{"formula": "hole-induced peroxide defect (self-trapped holes, net charge +2) in amorphous In-Ga-Zn oxide of atomic ratio In:Ga:Zn = 2:1:1", "case": "Fermi level at the conduction band minimum, against the perfect film", "xc": "DD-PBE0", "remark": "a learned potential made the glass; not checked against measurements, and a related check on crystals missed", "standard deviation over sites at the top of the valence band of the formation energy (charge +2) [eV]": 0.32}
{"formula": "gas-phase reaction Al(dmap)(CH3)2 → Al(CH3)2 + dmap", "case": "dmap: 1-dimethylamino-2-propoxide", "xc": "a collision-limit estimate on ωB97M(2)//PBE0-D3(BJ) with Lindemann falloff", "remark": "not checked against measurements", "upper bound on the rate constant as log10(k/s⁻¹), 300 °C, 100 Pa N2": -32.3}
{"formula": "O at an interstitial site in amorphous In-Ga-Zn oxide (In:Ga:Zn = 5:1:6 at. ratio)", "case": "at a site where it rests at charge 0 as a peroxide ion, with O bonded to In at 2.20 Å, In at 2.28 Å, In at 2.55 Å, and O bonded to In at 2.23 Å, In at 2.28 Å, Zn at 2.40 Å", "xc": "HISS", "remark": "a learned potential made the glass; not checked against measurements, and a related check on crystals missed; a single hole may be bound too weakly; one site in one model; includes a lasting rearrangement of the glass", "(-/2-) level's depth below the conduction band minimum [eV]": 2.11, "(-/2-) level relative to the valence band maximum [eV]": 0.99}
{"formula": "gaseous 3-hexyne", "case": "C atom (bonded to 2 H and 2 C; one of 2 alike), isolated molecule", "xc": "r2SCAN+rVV10", "length of the C–H bond [angstrom]": 1.09, "C-C bond length (min) [angstrom]": 1.45, "largest bonded C–C distance [angstrom]": 1.53}
{"formula": "Ge-terminated Si(001)-(2×1), clean apart from the reaction site, with Ge as the top atomic layer", "case": "reaction SiH2* → SiH* + H* (decomposition of an adsorbed fragment; the group's H moves to a surface Ge atom that is bonded to its site) bridging neighbouring atoms of two dimers in one row (Ge and Ge), 2.36 nm² cell", "xc": "HSE06-D3(BJ)//r2SCAN+rVV10", "remark": "not checked against measurements; the reference surface relaxed to a lower form", "ΔE_rxn [eV]": 0.45, "ΔE to the best-site product found [eV]": -0.24}
{"formula": "the reaction Si3H8* → SiH3SiH2SiH2* + H* on Ni-terminated δ-Ni2Si(100) (axes b < a < c)", "xc": "r2SCAN+rVV10//rev-vdW-DF2", "remark": "the same calculation in rev-vdW-DF2 missed its lab check; the barrier may be too low, as DFT didn't follow the whole path; it probably has a faster way to split", "TS energy vs. gas-phase reactant [eV]": -3.92}
{"formula": "an isolated pair of neutral Cd and Te atoms", "case": "lowest electronic state found, spin-unrestricted", "xc": "scalar-relativistic MP2", "remark": "less sure, as one determinant describes the pair poorly; unlike r2SCAN's", "net unpaired electron count at an internuclear distance of 0.9 Å": 2}
{"formula": "hydrolysis of the Ge–Te bond in the GeTe cluster model GeH2(OH)-TeGeH3 by H2O in aqueous solution", "case": "3 further explicit waters, in pure water, direct path with no adduct", "xc": "r2SCAN-D4/SMD//B3LYP-D4", "remark": "this method missed its lab check", "reactant-complex free energy at 25 °C, referenced to the free reactants [kJ/mol]": 10.5, "G(TS) − G(separated reactants) at 25 °C for forming Ge-O, breaking Ge-Te and transferring H [kJ/mol]": 55.9, "free energy of the product complex with respect to the isolated reactants at 25 °C [kJ/mol]": 43.8}
{"formula": "Cu2O(100) with 5.6 bridging OH per nm² (a model of copper's native oxide), carrying the product of O-H* + Ru(PhEt)(Et-chd) → O-Ru(PhEt)(Et-chd·H)*", "case": "reaction Ru(PhEt)(Et-chd·H)* + H2 → RuH(PhEt)* + Et-chd·H2, 1.43 nm² cell", "xc": "rev-vdW-DF2//r2SCAN+rVV10", "remark": "not checked against measurements; a lower path may exist; a spin crossing wasn't calculated; an unconfirmed saddle; its electronic state is in doubt; the path was followed in a higher electronic state; the saddle may be that of another motion", "energy barrier with respect to the adsorbed state [eV]": 0.96, "apparent activation energy relative to the separated reactants [eV]": 0.87}
{"formula": "niobium copper silicide Nb5Cu4Si4", "sg": "I4/m", "case": "r2SCAN structure", "xc": "r²SCAN", "ρ₀λ product along a (constant mean free path approximation) [×10⁻¹⁶ Ω m²]": 31.6, "(ρ₀λ)_c, constant mean free path [×10⁻¹⁶ Ω m²]": 23.4, "ρλ product (constant mean free path, from the direction-averaged conductivity) [×10⁻¹⁶ Ω m²]": 28.3}
{"formula": "gas-phase ion-pair formation e⁻ + WOCl4(PMe3) → WOCl3(PMe3)⁺ + Cl⁻ + e⁻", "xc": "r2SCAN-D4//ωB97X-D3(BJ)", "remark": "not checked against measurements", "thermochemical threshold Eth(0 K) [eV]": 5.98}
{"formula": "tantalum nitride TaN", "sg": "Fm-3m", "case": "Si randomly substituted for Ta, 5.8 per 100 lattice sites, or 12% of the Ta sites", "xc": "LDA on PBEsol geometries", "remark": "the perfect host distorts too; many defects may have changed form on relaxing", "Fermi-level DOS per atom [states/(eV atom)]": 0.28}
{"formula": "SiOCH model surface of methylated a-SiO2 (2.8 Si-CH3/nm², 1.4 OH/nm²)", "case": "bis(cyclopentadienyl)cobalt adsorbed on a full inhibitor layer of acetic acid (bound by AcOH + OH* → C2H3O2* + H2O; 0.7 per nm²), 1.45 nm² cell", "xc": "HSE06-D3(BJ)//r2SCAN+rVV10", "remark": "not checked against measurements; one patch of a glass that a learned potential made; the slab may have a lower form", "molecular ΔE_ads (negative for binding) [eV]": -0.63}
{"formula": "amorphous phase of In-Ga-Zn-O with 4:2:3 cation stoichiometry", "case": "Ga atom (bonded to 4 O; 3.32 Å from the defect) at an O vacancy (charge 0; the missing O was bonded to 3 In and 1 Zn; nearest metals In at 1.9 Å, In at 2.2 Å, Zn at 2.3 Å, In at 2.3 Å and Zn at 3.2 Å)", "xc": "r²SCAN", "remark": "such values missed their lab check; a learned potential made the glass; it may ionize in a larger cell", "⁷¹Ga quadrupole coupling constant (C_Q) [MHz]": 17.8, "asymmetry parameter η of the electric field gradient tensor": 0.63}
{"formula": "reaction Rh(acac)* + O* → Rh(CH3C(O)CHC(CH2)O)* + OH* on Rh(211)", "case": "acac: acetylacetonate", "xc": "optB88-vdW//rev-vdW-DF2", "remark": "the same calculation in rev-vdW-DF2 missed its lab check", "activation energy Ea (reference: reactants adsorbed separately) [eV]": 1.18}
{"formula": "Al8Mo3", "sg": "C2/m", "case": "cell with β = 101°", "xc": "r2SCAN + defect scattering theory", "remark": "not checked against measurements; this defect holds the excess only above a site fraction of about 2e-11 at 400 °C; only the initial slope, as a whole at.% may add far less; may not be converged with the cell's size", "residual resistivity per at.% of excess Al (dilute limit, with Al on Mo's site as the compensating defect, at the 4i Mo site) [μΩ cm]": 4240}
{"formula": "polar Pca2₁ orthorhombic HfO2", "case": "(011) film at -2% biaxial strain, uniform polarization reversal with the polar and spacer layers swapping roles", "xc": "r2SCAN+rVV10", "remark": "not checked against measurements", "energy barrier for polarization reversal [meV per formula unit]": 75.8, "half of the polarisation reversal 2P_s along the c-axis [μC/cm²]": 58.1, "out-of-plane spontaneous polarization [μC/cm²]": 41.8}
{"formula": "clean (111) surface of platinum", "case": "reaction Ru(tmm)(CO)3 → Ru(tmm)(CO)2* + CO* (Ru(tmm)(CO)3 = tricarbonyl(trimethylenemethane)ruthenium) at a full inhibitor layer of bis(dimethylamino)dimethylsilane (bound by SiMe2(NMe2)2 → SiC6H17N2* + ½ H2; 1.2 per nm²), less one molecule per cell,, 1.67 nm² cell", "xc": "rev-vdW-DF2//r2SCAN+rVV10", "remark": "not checked against measurements", "apparent activation energy relative to the separated reactants [eV]": -3.05, "energy barrier with respect to the adsorbed state [eV]": 0.30, "ΔETS, inhibited minus uninhibited surface, each at its best site [eV]": -0.06, "reaction energy to the adsorbed products, relative to the separated reactants [eV]": -3.50}
{"formula": "bare α-Al2O3(0001)", "case": "surface Al atom (bonded to 3 O, and to F of the adsorbate; 0.7 Å above the adsorbate-free surface's top heavy atom; one of 2 alike) beside reacted MoF6 (split into F4Mo (on Al and O) and 2 × F (on Al)), coverage 0.73 per nm²", "xc": "r2SCAN ΔSCF on r2SCAN+rVV10 geometries", "remark": "its lab check passed, but had no case like this; its calibration, in a metal, may not carry over; other products may be lower", "aluminum 2p3/2 ionisation energy referred to the adsorbate-free surface's vacuum level after calibration against a single measured line [eV]": 78.88}
{"formula": "c-BP", "case": "W-for-B substitution", "xc": "r2SCAN with HSE06 band edges", "remark": "such peaks were too low in GaN", "peak photon energy emitted if electron capture by the +1 charge state is radiative [eV]": 0.98}
{"formula": "Yb in place of Al at the 180° domain wall on (11-20) in wurtzite AlN", "case": "the armchair inversion boundary, charge 0, one defect per 107 Å² of wall", "xc": "PBEsol on r2SCAN+rVV10 geometries", "remark": "not checked against measurements", "binding energy of the defect to the domain wall, positive for attraction [eV]": 0.022, "magnitude of the defect energy difference between the two domains [eV]": 0.000}
{"formula": "amorphous Ga-Zn oxide (Ga:Zn = 5:1)", "case": "O atom (bonded to 3 Ga; 2.98 Å from the defect) at interstitial H (charge -1; as a hydroxyl; nearest metals Ga at 2.3 Å, Zn at 2.4 Å, Ga at 2.5 Å, Ga at 2.6 Å and Ga at 2.7 Å)", "xc": "HSE06 on r2SCAN geometries", "remark": "such values missed their lab check; a learned potential made the glass; metals trap two of the electrons, and in HSE06 such forms are almost never as stable as charge +1; includes a lasting rearrangement of the glass", "¹⁷O quadrupole coupling constant (C_Q) [MHz]": 3.97}
{"formula": "amorphous phase of In-Ga-Zn-O with 5:1:3 cation stoichiometry", "case": "O atom (bonded to 3 In; 3.27 Å from the defect) at an O vacancy (charge 0; the missing O was bonded to 3 In and 1 Zn; nearest metals In at 1.7 Å, In at 1.8 Å, In at 2.7 Å, Zn at 2.7 Å and In at 3.6 Å)", "xc": "r²SCAN", "remark": "such values missed their lab check; a learned potential made the glass", "¹⁷O quadrupole coupling constant (C_Q) [MHz]": 4.52, "asymmetry parameter η of the electric field gradient tensor": 0.66}
{"formula": "hydroxylated monoclinic ZrO2(-111), with 4.5 bridging OH per nm², after replacing 1.5 OH per nm² by Br", "case": "reaction OH(surface) + 1/2 Br2(g) → Br(surface) + 1/2 O2(g) + 1/2 H2(g), 1.33 nm² cell", "xc": "r2SCAN+rVV10", "remark": "not checked against measurements", "ΔEr averaged over coverage from 0 to this value [eV]": 1.24}